Calculated properties

crystal & system & method & remark & d(Rh–C) at the transition state for the bond being cleaved [Å] & carbon-oxygen distance in the activated complex (bond being formed) [Å] & magnitude of the imaginary vibrational wavenumber at the saddle point, slab kept rigid [cm⁻¹] & net Bader charge on the adsorbate in the activated complex [e] & ZPE correction to the forward barrier [eV] \\
\hline
Langmuir–Hinshelwood step Rh(CH$_{2}$CHCH$_{2}$)$_{3}$* + O* → Rh(CH$_{2}$CHCH$_{2}$)$_{2}$* + CH$_{2}$CHCH$_{2}$O* on the (111) surface of Rh precovered with 5.1 O per nm² & lateral cell area: 1.57 nm² & rev-vdW-DF2 & the barrier may be too high, as the path starts above the reactants' lowest state; the barrier may be too low, as DFT didn't follow the whole path; DFT didn't follow the whole path & 2.21 & 1.86 & 409 & -0.12 & 0.01 \\